Calculations on a gain peak (mostly the rock of CH3 bonded to N) in the infrared difference spectrum (after less before, reacting groups only, field normal to the surface, 20 cm-1 line width) of the step Si-H* + Hf(NEtMe)4 → Si-Hf(NEtMe)3* + HNEtMe on Si0.5Ge0.5(100)-(2×1), with one H on each dimer atom (1.2 nm² cell) with r²SCAN+rVV10 (remark: one random arrangement of the alloy; the product may have lower forms) yield a harmonic wavenumber of 1243 cm-1.
Calculations on N substituting for O near the a-Al<sub>2</sub>O<sub>3</sub>/a-InGaZnO<sub>4</sub> interface (d = 2.6 Å from interface 2 into a-Al<sub>2</sub>O<sub>3</sub>, local coordination 2 × Al) with HSE06 (remark: one site in one model) yield a net spin moment (charge state 0) of 1 μB, a length of the N atom's shortest bond, to Al (charge state 0) of 1.851 Å, an intrinsic atomic orbital (IAO) charge of the N atom (charge state 0) of -0.75 e and a largest Hirshfeld spin of one atom, on N (charge state 0) of 0.75 μB.
Calculations on the aqueous cleavage of the Si-H bond of SiH(SiH3)2-H (a cluster model of silicon) by water (6 further explicit waters, in pure water, associative path) with r²SCAN-D4/SMD//B3LYP-D4 (remark: this method missed its lab check) yield a Gibbs energy of the reactant complex relative to the separated reactants (25 °C) of 26.0 kJ/mol, a Gibbs energy of the intermediate relative to the separated reactants (adduct, 25 °C) of 93.6 kJ/mol, a Gibbs energy of the second transition state relative to the separated reactants (Si-H breaks and 2 H transfers, 25 °C) of 94.5 kJ/mol and a Gibbs energy of the product complex relative to the separated reactants (25 °C) of -27.9 kJ/mol.
With optB86b-vdW on r²SCAN geometries, we obtain for Sn<sub>i</sub> migration in Ni<sub>3</sub>Si (nickel silicide) (No. 221) (remark: not checked against measurements; a lower, disordered structure isn't counted) a migration barrier (in all three dimensions) of 1.69 eV and a solution energy at the highest saddle (against bulk Sn) of 6.46 eV.
With PBEsol on HSE06 geometries, we obtain for a F–vacancy defect pair (F<sub>O</sub>–Vac<sub>O</sub>) in HfO<sub>2</sub> (hafnium oxide) (No. 29) (charge 0, spin 1/2, on the O site with 3 Hf at a mean 2.10 Å and the O site with 4 Hf at a mean 2.18 Å, about C1 symmetry, nucleus: Hf with 6 O at 2.09 to 2.23 Å, 3.33 Å from the atom with the most spin) (remark: the electron may be partly the host's own) a net spin on the atom (in its Voronoi cell) of 0.159 electrons.
With TASK on r²SCAN geometries, we obtain for substitutionally F-doped Zn<sub>2</sub>SnO<sub>4</sub> (P<sub>4122</sub>) (3.12% of O sites, 1.5×10²¹ cm⁻³) (ordered neutral dopants, site coordinated by 3 Zn + 1 Sn, undoped-host r2SCAN lattice, point symmetry 1, no SOC) (remark: not checked against measurements; another form is close in energy, and other methods may prefer it) a Fermi level above the conduction band edge of 1.273 eV.
With r²SCAN with HSE06 band edges, we obtain for interstitial Ag in MgAl2O4 spinel (Fd-3m) (remark: a lower state may be missing; less sure for a partly filled d or f shell; the host's gap may be too narrow) a transition level above valence band (+2/+1) of 1.71 eV, a transition level below conduction band (+2/+1) of 5.47 eV, a transition level above valence band (+1/-1) of 6.42 eV and a transition level below conduction band (+1/-1) of 0.77 eV.
Calculations on the reaction Ti(N(CH3)2)(NH3)(Cp)* → Ti(N(CH3)2)(Cp)* + NH3* on N/Ti-terminated TiN(100) with optB88-vdW//rev-vdW-DF2 (remark: the same calculation in rev-vdW-DF2 missed its lab check) yield an activation barrier from the adsorbed reactant of 0.04 eV.
Calculations on the protonolysis reaction WOCl<sub>4</sub>(g) + HBr(g) → WOBrCl<sub>3</sub>(g) + HCl(g) with CCSD(T)//ωB97X-D3(BJ) (remark: the same calculation in ωB97M-V missed its lab check on activation energies; its basis overbinds saddles with such heavy atoms, so the barrier is probably too low) yield an activation enthalpy at 298 K (from separated reactants, singlet path) of 34.2 kJ/mol.
With rev-vdW-DF2 on r²SCAN+rVV10 geometries, we obtain for the reaction Si-N + H2S → Si-SH + H-N of one molecule with one Si-N bond in H-containing amorphous SiOCN (11 at.% H, simulated as Si<sub>40</sub>O<sub>40</sub>N<sub>18</sub>C<sub>10</sub>H<sub>14</sub>) (one 1.72 Å Si-N bond singled out for a low TS, attacked Si center bearing 1 O and 3 N, outgoing N attached to 1 H and 2 Si with its other bonds 116° and 116° from the one that breaks) (remark: not checked against measurements; the glass is a bond-switching model) an energy of the molecule beside the bond before it reacts (relative to the free gas and the empty glass) of -0.52 eV.
Calculations on the band of the bend of OH bonded to three La (the 4th highest in wavenumber of 4 such; one mode per cell) at the reacting site after the step O-H* + O-HfCl3* → (O)2HfCl2* + HCl (earlier: HfCl4 binds at O-H and loses Cl as HCl) on hydroxylated hexagonal La2O3(0001), with 10.0 OH per nm² (1.2 nm² cell) with PBEsol (remark: not checked against measurements; one of several forms of this termination; the product may have lower forms; less sure, as it couples to atoms that were held) yield an infrared intensity (per cell, field normal to the surface) of 3.2 km/mol.
Calculations on Ca on Ti's site in tetragonal PbTiO3 (P4mm) (with the pure elements as reservoirs) with rev-vdW-DF2 with HSE06 band edges (remark: not converged with the cell's size; not checked against measurements) yield a formation energy with Fermi level in mid gap of 2.18 eV and a most stable charge with Fermi level in mid gap of -2 e.
With optB88-vdW//rev-vdW-DF2, we obtain for the reaction Ta(CH3)3Cl2* → Ta(CH3)3Cl* + Cl* on Si-terminated TaSi2(10-12) precovered with 7.9 Cl per nm² (1.53 nm² cell) (remark: the same calculation in rev-vdW-DF2 missed its lab check on clean surfaces' barriers; the layer has a lower arrangement that the search missed; the surface itself rearranges; counts from the reactant's rearranged layer; the top may be too high, as its layer is in a higher form than the reactant's; may include a further rebuilding of the surface; no saddle was found on the path; it binds differently on the clean surface) an energy of the proposed path's top less that on the clean surface, both relative to the gas of 1.48 eV.
With TASK, we obtain for P replacing Si near the interface of Si<sub>3</sub>N<sub>4</sub> on Si(001) (9.3 angstroms inside the silicon from interface 1) (remark: one site in one model; shallow levels aren't counted) a stable charge across the gap of Si of 1 e.
With DD-r²SCAN, we obtain for Rh replacing Mg (Rh<sub>Mg</sub>) in MgO (magnesium oxide) (No. 225) (N↑ − N↓ equivalent to 0 μB at q = +1 and 1 μB at q = 0) a transition level above valence band (+1/0) of 4.58 eV and a transition level below conduction band (+1/0) of 4.05 eV.
With r²SCAN+rVV10//rev-vdW-DF2, we obtain for cyclo[CCCH2CHCCHCHCH] adsorbed on Rh(100) (remark: the same calculation in rev-vdW-DF2 missed its lab check) a formation energy (against CH4(g) and H2(g)) of 8.24 eV.
Calculations on the reaction O-AlEt2* + OH → O-AlEt(CH2CH2)* + H2O (hydrogen abstraction by a radical; following O-H* + AlEt3 → O-AlEt2* + C2H6; the grafted Al is bonded to one O and one OH of the surface) on α-cristobalite SiO<sub>2</sub>(101) surface with 4.9 single silanol groups/nm² (cell area 1.63 nm²) with r²SCAN+rVV10 yield a calculated gap of the thin slab with its surface states (before the step) of 4.27 eV and a calculated gap of the thin slab with its surface states (after the step, with any gaseous product gone) of 2.43 eV.
Calculations on C on Te's site in Bi3SbTe6 (R-3m) (an ordered alloy, on the 6c site with 3 Bi neighbours at a mean 3.07 Å) with r²SCAN+rVV10 with HSE06 band edges (remark: a lower state may be missing; spin-orbit coupling matters here, and is left out; this method missed its lab check) yield a transition level above valence band (-1/-2) of 0.28 eV and a transition level below conduction band (-1/-2) of 0.42 eV.
With ωB97M-V/SMD//B3LYP-D4, we obtain for the first intermediate in the aqueous cleavage of the Si-O bond of Si(OH)3-OB(OH)2 (a cluster model of borosilicate glass) by HF with H3PO4 (3 further explicit waters, etchant at 1 mol/L, its parts already together, associative path; at this point: adduct) a Si-O Wiberg bond order (bond to the leaving group) of 0.67, an intrinsic atomic orbital charge on the central Si of 1.94 e, an intrinsic atomic orbital charge on the leaving O of -0.88 e and a Si-F Wiberg bond order (new bond) of 0.51.
Calculations on the reaction Ir(cod)(Cp)* + O* → Ir(cyclo[CCHCHCHCH])(cod)* + OH* on Ir(111) (cod: 1,5-cyclooctadiene) with harmonic transition-state theory on rev-vdW-DF2 (remark: this method missed its lab check on barriers; an adsorbate's ring lies on the surface, and has nearly left its metal; a lower path, on which other bonds change too, may exist; only an estimate, as no saddle converged) yield a log10 of the backward rate constant in s⁻¹ (300 °C, per site at unit coverages) of -14.0.
Calculations on Ta diffusing by the vacancy mechanism in RuSi (ruthenium silicide) (No. 221) (Si-site substitutional–vacancy pair, vacancy also on the Si site) with r²SCAN (remark: this method missed its lab check; may not be converged with the cell's size) yield an activation energy of diffusion at a fixed vacancy concentration of 4.33 eV.
With PBEsol, we obtain for La-Ta co-doped m-Hf<sub>0.5</sub>Zr<sub>0.5</sub>O<sub>2</sub> (P21/c), 6.25 cat% La and 6.25 cat% Ta (lattice-matched to the polar phase's (001) plane under 0% biaxial strain, own minimum-energy orientation, cation disorder from a single Hf<sub>14</sub>Zr<sub>14</sub>La<sub>2</sub>Ta<sub>2</sub>O<sub>64</sub> SQS) (remark: not checked against measurements) an energy relative to the polar Pca21 film of -31.4 meV per formula unit.
With PBEsol on HSE06 geometries, we obtain for Hf on Al's site next to Hf on Al's site in alpha-Al2O3 (R-3c) (charge -1, spin 1/2, about Ci symmetry, nucleus: Al with 6 O at 1.84 to 2.00 Å, 2.91 Å from the atom with the most spin, mean of 2 alike) (remark: the isotropic part lacks core polarization) an isotropic ²⁷Al hyperfine coupling a of 11.4 MHz and an axial ²⁷Al hyperfine coupling b (A∥ = a + 2b) of 0.39 MHz.
With LAK on r²SCAN geometries, we obtain for an In atom (bonded to 5 O; 3.83 Å from the defect) at an O vacancy holding two H (charge 0; as two H on metals; the missing O was bonded to 3 In and 1 Ga; nearest metals In at 2.1 Å, Ga at 2.2 Å, In at 2.4 Å, In at 2.4 Å and Ga at 3.7 Å) in amorphous oxide with a metal composition of In:Ga:Zn = 3:2:1 (remark: such values missed their lab check, which had only other elements; a learned potential made the glass) a quadrupole coupling C_Q of ¹¹⁵In of 81 MHz.
Calculations on the gas-phase dissociation Zr(NHMe)(NMe2)3⁻ → Zr(NMe2)3 + NHMe⁻ with ωB97M-V//ωB97X-D3(BJ) (remark: not checked against measurements; the ion is at best metastable) yield a dissociation energy at 0 K of 3.19 eV.
With r²SCAN+rVV10 + harmonic transition-state theory on rescaled r²SCAN geometries and vibrations, we obtain for C<sub>i</sub> migration in V<sub>2</sub>N (vanadium nitride) (No. 162) (via kick-out of N by C, along the fastest diffusion direction, [001]) (remark: not checked against measurements; the lowest interstitial has a host atom off its site, which may take a high barrier to reach; in the undisturbed crystal it would dissolve less, bind to vacancies more strongly and perhaps move faster; one saddle of the network is mostly a move of host atoms, with an assumed prefactor) a log10 of the diffusivity in m²/s (100 °C) of -41.6, a log10 of the diffusivity in m²/s (400 °C) of -26.0, a log10 of the diffusivity in m²/s (800 °C) of -18.8, an activation energy of diffusion (Arrhenius slope at 400 °C) of 2.58 eV and a log10 of the diffusion prefactor D0 in m²/s (400 °C) of -6.7.
Calculations on a Zn atom (bonded to 3 O; to 4 O without the defect; 2.09 Å from the defect) at an O vacancy (charge +2; the missing O was bonded to 4 Zn; nearest metals Zn at 2.0 Å, Zn at 2.1 Å, Zn at 2.3 Å, Zn at 2.5 Å and Zn at 3.5 Å) in amorphous indium-zinc oxide (1:2 In:Zn) with r²SCAN (remark: not checked against measurements; a learned potential made the glass; includes a lasting rearrangement of the glass; without the cell's charged background, about 0.2 eV higher per unit of positive charge; with the core hole its sign may differ) yield an initial-state Zn 1s binding-energy shift (relative to its element's mean in the defect-free film) of 1.18 eV and an initial-state Zn 1s binding-energy shift (relative to the same atom without the defect) of 1.06 eV.
Calculations on the reaction P-O + HBr → P-Br + H-O of one molecule with one P-O bond in BPSG oxide with atomic ratios B/Si = 3/14 and P/Si = 2/14 (simulation cell Si<sub>28</sub>B<sub>6</sub>P<sub>4</sub>O<sub>75</sub>) (at one 1.56 Å bond in a linkage with P–O–B angle 110°, chosen for a low saddle-point energy, nearest neighbours 4 O for the attacked P and 1 B plus 1 P for the leaving O) with rev-vdW-DF2 on r²SCAN+rVV10 geometries (remark: the same calculation in r2SCAN+rVV10 missed its lab check on reaction energies; the glass is a bond-switching model; other bonds change too; includes a lasting rearrangement of the glass) yield a reaction energy (from the free gas and the empty glass, negative if favourable) of 0.61 eV.
With rev-vdW-DF2, we obtain for an ordered monolayer of the alcohol C18H38O (R-OH → RO* + ½ H2, R = octadecyl) on adsorbate-free Co(0001) surface (surface density 4.76 molecules per nm², 1 in each cell) (remark: this kind of calculation missed its lab check; such tilts were far too large) a tilt of the tails from the surface normal of 35 degrees.
With G0W0 from r²SCAN + r²SCAN relaxation energies, we obtain for interstitial Ar (Ar<sub>i</sub>) in wurtzite BeO (No. 186) (remark: the carriers may be the host's own; a lower state may be missing; an unsure finite-size correction; the host's gap may be too narrow; the carriers probably lie mostly on the host's atoms; the guest may have taken a host atom's site; not converged with the cell's size; not checked against measurements) a transition level above valence band (+2/0) of 3.90 eV.
Calculations on a F–F defect pair (F<sub>O</sub>–F<sub>O</sub>) in cubic Y<sub>2</sub>O<sub>3</sub> (No. 206) (charge +1, spin 1/2, about C1 symmetry, nucleus: O with 4 Y at 2.22 to 2.33 Å, 4.23 Å from the atom with the most spin) with HSE06 (remark: this charge is never the stable one) yield a principal ¹⁷O hyperfine value (smallest in size) of -9.56 MHz, a principal ¹⁷O hyperfine value (middle in size) of -9.72 MHz, a principal ¹⁷O hyperfine value (largest in size) of -16.1 MHz and a core-polarization part of the isotropic ¹⁷O hyperfine coupling of 1.32 MHz.
With LC-ωPBE-D3(BJ)/SMD//B3LYP-D4, we obtain for aqueous H<sub>2</sub>O<sub>2</sub> oxidation of Si(OH)<sub>2</sub>F-CH<sub>2</sub>SiH<sub>3</sub> at its Si-C bond (cluster model of SiC or SiCO) (3 more waters included explicitly, 1 mol dm⁻³ etchant, oxidation proceeds stepwise) (remark: this method missed its lab check; in ωB97M-V/SMD it lies below a neighboring minimum, so is no barrier from that side) a Gibbs energy of the first transition state relative to the separated reactants (Si-O forms and H transfer, 25 °C) of 58.2 kJ/mol.